Simulation summary

ordered Cd0.125Zn0.875S in Pm, Se(S) (site 6 of 8), 1 of 16 replaced | MACE-MPA-0 (machine-learned potential) | substitution energy: 0.26 eV
ZrS3 (zirconium trisulphide) in P21/m, Sn(Zr), 1 of 8 replaced | HSE06+D3(BJ) | substitution energy: 5.22 eV
Lu2Si2O7 (lutetium disilicate) in C2/m, Rh(Lu), 1 of 6 replaced | hybrid DFT (HSE06) | substitution energy: 8.40 eV
Hf4SiN2 in Cmcm, Al(Si), 1 of 4 replaced | r2SCAN+SOC (remark: doubtful: it includes the strain energy of another functional's geometry) | substitution energy: 1.04 eV
MgMoN2 in P63/mmc, Pt(Mg), 1 of 8 replaced | DFT (PBEsol) | substitution energy: 6.22 eV
NbIr2Co in P4/mmm, Fe(Co), 1 of 8 replaced | vdW-DF-C09 (remark: doubtful: it includes the strain energy of another functional's geometry) | substitution energy: 0.23 eV
V2WMoSi8 in P2/m, Bi substituting for Si (next to 1 Mo, 5 Si, 2 V and 2 W), 1 in 16 | DFT (r2SCAN) | substitution energy: 3.50 eV
Hf2NbVN4 in P3m1, O(N) (next to 3 Nb and 3 V), 1 of 16 replaced | DFT (PBEsol) | substitution energy: -1.10 eV
In4GaAlSb6 in Pmm2, Mg(In) (site 2 of 4), 1 of 8 replaced | DFT (PBEsol) (remark: doubtful) | substitution energy: -0.55 eV
rutile vanadium(IV) oxide in P42/mnm, Br(O), 1 of 16 replaced | DFT (r2SCAN) (remark: doubtful: the cells may differ in a second way, such as a distortion that only some of them made, so their differences needn't come from the stated change) | substitution energy: 3.42 eV
layered lithium niobite, Pt(Nb), 1 of 8 replaced | r2SCAN+D3(BJ)-ATM | substitution energy: 6.78 eV
Pt3NiAl5 in P3m1, Fe(Al) (site 4 of 5), 1 of 20 replaced | DFT (r2SCAN) | substitution energy: 1.88 eV